Crystal & System & Theory & Remark & Minimum Al–Ni bond length [Å] & Length of the longest aluminum–nickel bond [Å] & Shortest Al–Al bond length [Å] & Largest bonded Al–Al distance [Å] & Aluminum–chlorine bond distance to the adsorbate [Å] & Aluminum–tungsten bond distance to the adsorbate [Å] \\
\hline
bare NiAl(110) & surface Al atom (bonded to 6 Ni and 3 Al, and to Cl and W of the adsorbate; 0.1 Å above the adsorbate-free surface's top heavy atom) beside intact adsorbed WCl6, coverage 1.08 per nm² & r2SCAN+rVV10 & partly dissociated, with a bond stretched by over 18%; may be in another magnetic state; at best metastable, as a reacted form is lower & 2.46 & 2.57 & 2.88 & 2.95 & 2.34 & 3.05 \\